{"formula": "cubic lithium sulphide", "case": "-2.4% biaxial strain in the (111) plane", "xc": "GGA-PBEsol", "hole mass (harmonic mean over directions) [m_e]": 0.688, "shear modulus (Hill average) [GPa]": 35.43, "Young's modulus (Hill average) [GPa]": 85.44, "energy relative to the unstrained cell [meV/atom]": 5.648, "mean in-plane stress, positive in tension [GPa]": -2.615}
{"formula": "rock-salt NaCl", "sg": "Fm-3m", "xc": "SCAN", "hole mass (harmonic mean over directions) [m_e]": 1.289}
{"formula": "zinc-blende CdS", "sg": "F-43m", "case": "at 4 GPa", "experiment": "CdS (P63mc) at ambient pressure: shear modulus 15 GPa, Young's modulus 45 GPa; CdS (wurtzite, zincblende) at ambient pressure: hole mass 0.8 m_e (300 K)", "xc": "GGA-PBEsol", "hole mass (harmonic mean over directions) [m_e]": 0.280, "shear modulus (Hill average) [GPa]": 14.28, "Young's modulus (Hill average) [GPa]": 40.43, "elastic constant C11 [GPa]": 89.20, "elastic constant C12 [GPa]": 74.79}
{"formula": "rock-salt KCl", "sg": "Fm-3m", "case": "at 8 GPa", "xc": "r2SCAN+D3(BJ)", "hole mass (harmonic mean over directions) [m_e]": 1.235}
{"formula": "SiGe", "sg": "P-6m2", "xc": "WC", "remark": "doubtful: the gap is so narrow that the bands may be inverted", "hole mass (harmonic mean over directions) [m_e]": 0.169}
{"formula": "rock-salt barium telluride", "sg": "Fm-3m", "case": "-1% biaxial strain in the (001) plane", "xc": "WC", "hole mass (harmonic mean over directions) [m_e]": 0.339}
{"formula": "CdZnS2", "sg": "P-4m2", "case": "at 2 GPa", "xc": "r²SCAN", "hole mass (harmonic mean over directions) [m_e]": 0.374}
{"formula": "zinc-blende beryllium sulphide", "xc": "r²SCAN", "hole mass (harmonic mean over directions) [m_e]": 0.467}
{"formula": "Al2PAs", "sg": "P3m1", "xc": "GGA-PBEsol", "hole mass (harmonic mean over directions) [m_e]": 0.329}
{"formula": "KTaO3 (KTO)", "sg": "Pm-3m", "case": "-1.2% biaxial strain in the (001) plane", "xc": "GGA-PBE", "remark": "doubtful", "hole mass (harmonic mean over directions) [m_e]": 1.436}
{"formula": "C", "sg": "Fd-3m", "experiment": "hole mass 0.75 m_e (diamond, 298 K)", "xc": "PBE+D2", "hole mass (harmonic mean over directions) [m_e]": 0.346}
{"formula": "SnSiO4", "sg": "I-4", "case": "on the lattice of GeSiO4", "xc": "GGA-PBEsol", "remark": "doubtful", "hole mass (harmonic mean over directions) [m_e]": 3.128}
{"formula": "Sr2ZnN2", "sg": "I4/mmm", "xc": "WC", "remark": "doubtful", "hole mass (harmonic mean over directions) [m_e]": 0.787}
{"formula": "zinc-blende gallium(III) phosphide", "sg": "F-43m", "experiment": "hole mass 0.6 m_e (cubic)", "xc": "PBE+D3(BJ)", "hole mass (harmonic mean over directions) [m_e]": 0.214}
{"formula": "RbLiSe", "sg": "P4/nmm", "xc": "GGA-PBEsol", "hole mass (harmonic mean over directions) [m_e]": 0.881, "shear modulus (Hill average) [GPa]": 14.39, "Young's modulus (Hill average) [GPa]": 35.93, "elastic constant C11 [GPa]": 47.19, "elastic constant C12 [GPa]": 11.13}
{"formula": "MgZn3O4", "sg": "P-43m", "xc": "GGA-PBE", "hole mass (harmonic mean over directions) [m_e]": 0.613}